Within ωB97X-D3(BJ), gaseous Ta(SH)⁻ (quartet, anion of: (sulfanyl)tantalum) is found to have a R_Ta–S of 2.427 Å. gaseous Ta(SH)2⁻ (triplet, anion of: bis(sulfanyl)tantalum) was studied in ωB97X-D3(BJ) (remark: a ground state's spin is unsure), where its central atom–ligand distance d(Ta–S) equals 2.379 Å and its S-Ta-S bond angle equals 164 °.